- the transition state of the gas-phase protolysis SiH(N(CH3)2)3 + CH3SH → SiH(N(CH3)2)2(SCH3) + HN(CH3)2, singlet path: ωB97X-D3(BJ) r_Si–N (breaking bond) 1.86 angstrom, Mayer bond order (MBO) of the Si–N bond being broken 0.77, r_H–S (breaking bond) 1.93 angstrom, Mayer bond order (MBO) of the H–S bond being broken 0.43, Si···S separation in the nascent bond 3.05 angstrom, Mayer bond order of the developing silicon–sulfur bond 0.34
- first transition state in the aqueous cleavage of the Si-N bond of Si(OSiH3)2(NH2)-NHSiH3 (a cluster model of silicon oxynitride) by H2F3⁻, 3 further explicit waters, etchant at 1 mol/L, associative path; at this point: Si-F forms: B3LYP-D4/C-PCM internuclear distance of the scissile Si–N bond to the leaving group 1.686 angstrom, magnitude of the imaginary frequency ν‡ 76 cm⁻¹, interatomic distance r(Si-F) for the developing bond 2.505 angstrom, angle θ between the incipient bond and the bond to the leaving group (LG) 78 °
- the second transition state in the aqueous cleavage of the Si-N bond of SiH(OH)2-NHSiH3 (a cluster model of silicon nitride) by H3PO4 with H3O⁺, 3 further explicit waters, etchant at 1 mol/L, its parts already together, associative path; at this point: Si-N breaks: B3LYP-D4/C-PCM internuclear distance of the scissile Si–N bond to the leaving group 2.521 angstrom, magnitude of the imaginary frequency ν‡ 75 cm⁻¹
- the first intermediate in the aqueous cleavage of the Si-N bond of Si(NH2)2F-N(SiH3)2 (a cluster model of silicon nitride) by H3PO4 with H3O⁺, 3 further explicit waters, etchant at 1 mol/L, its parts already together, associative path; at this point: adduct: B3LYP-D4/C-PCM internuclear distance of the scissile Si–N bond to the leaving group 1.734 angstrom, length of the new Si-O bond 1.841 angstrom, angle θ between the newly formed bond and the bond to the leaving group (LG) 90 °
- fourth intermediate in the aqueous cleavage of the Si-N bond of Si(NHSiH3)(NH2)2-NHSiH3 (a cluster model of silicon nitride) by two HF, 3 further explicit waters, etchant at 1 mol/L, its parts already together, associative path; at this point: adduct: B3LYP-D4/C-PCM internuclear distance of the scissile Si–N bond to the leaving group 1.923 angstrom
- the third transition state in the aqueous cleavage of the Si-N bond of Si(NH2)2(OH)-NHSiH3 (a cluster model of silicon nitride) by F⁻, 6 further explicit waters, etchant at 1 mol/L, associative path; at this point: Si-N breaks and H transfer: B3LYP-D4/C-PCM internuclear distance of the scissile Si–N bond to the leaving group 2.166 angstrom, magnitude of the imaginary frequency ν‡ 712 cm⁻¹
- third transition state in the aqueous cleavage of the Si-N bond of Si(NHSiH3)(NH2)2-NH2 (a cluster model of silicon nitride) by HF with HCl, 3 further explicit waters, etchant at 1 mol/L, its parts already together, associative path; at this point: 2 H transfers: B3LYP-D4/C-PCM internuclear distance of the scissile Si–N bond to the leaving group 1.987 angstrom, magnitude of the imaginary frequency ν‡ 929 cm⁻¹
- fourth intermediate in the aqueous cleavage of the Si-N bond of Si(NH2)F2-N(SiH3)2 (a cluster model of silicon nitride) by water (helped by NH3), 3 further explicit waters, etchant at 1 mol/L, associative path; at this point: adduct: B3LYP-D4/C-PCM internuclear distance of the scissile Si–N bond to the leaving group 1.828 angstrom
- second transition state for H3PO4-assisted hydrolysis of the Si–N bond in the SiCN cluster model Si(OH)3-NHSi(CH3)3 in aqueous solution, 3 further explicit waters, etchant at 1 mol/L, associative path; at this point: H transfer: B3LYP-D4/C-PCM internuclear distance of the scissile Si–N bond to the leaving group 1.958 angstrom, magnitude of the imaginary frequency ν‡ 629 cm⁻¹
- second transition state in the aqueous cleavage of the Si-N bond of SiF2-NH in the ring SiF2NH(SiH2NH) (a cluster model of silicon nitride) by water, 3 further explicit waters, in pure water, associative path; at this point: 3 H transfers: B3LYP-D4/C-PCM internuclear distance of the scissile Si–N bond to the leaving group 1.875 angstrom, magnitude of the imaginary frequency ν‡ 260 cm⁻¹
- TS3 for Si–N cleavage in Si(NH2)2(OH)-NHSiH3 (Si3N4 cluster model) by H3PO4 in water, no further explicit waters, etchant at 1 mol/L, associative path; at this point: H transfer: B3LYP-D4/C-PCM internuclear distance of the scissile Si–N bond to the leaving group 1.815 angstrom, magnitude of the imaginary frequency ν‡ 919 cm⁻¹
- second transition state in the aqueous cleavage of the Si-N bond of Si(NHSiH3)F2-NHSiH3 (a cluster model of silicon nitride) by HO2⁻ (keeping its O-O bond), 3 further explicit waters, etchant at 1 mol/L, associative path; at this point: H transfer: B3LYP-D4/C-PCM internuclear distance of the scissile Si–N bond to the leaving group 1.882 angstrom, magnitude of the imaginary frequency ν‡ 963 cm⁻¹
- intermediate in aqueous H3PO4 etching of the Si-N bond of Si(OH)3-NHSiH3, a silicon nitride cluster model, 1 further explicit water, etchant at 1 mol/L, associative path; at this point: adduct: B3LYP-D4/C-PCM internuclear distance of the scissile Si–N bond to the leaving group 1.980 angstrom
- first Si-N cleavage intermediate (silicon nitride cluster model Si(OH)3-NHSiH3, etching species HF2⁻, aqueous), 4 further explicit waters, etchant at 1 mol/L, associative path; at this point: adduct: B3LYP-D4/C-PCM internuclear distance of the scissile Si–N bond to the leaving group 1.758 angstrom, length of the new Si-F bond 1.763 angstrom, angle θ between the newly formed bond and the bond to the leaving group (LG) 87 °
- first Si-N cleavage intermediate (silicon nitride cluster model Si(OH)3-NHSi(NH2)3, etching species OH⁻, aqueous), 3 further explicit waters, etchant at 1 mol/L, associative path; at this point: adduct: B3LYP-D4/C-PCM internuclear distance of the scissile Si–N bond to the leaving group 1.758 angstrom
- INT3 of Si-N bond cleavage in the Si₃N₄ cluster model SiF3-N(SiH3)2 by HF in aqueous solution, 6 further explicit waters, etchant at 1 mol/L, associative path; at this point: adduct: B3LYP-D4/C-PCM internuclear distance of the scissile Si–N bond to the leaving group 1.993 angstrom, length of the new Si-O bond 1.822 angstrom, angle θ between the newly formed bond and the bond to the leaving group (LG) 87 °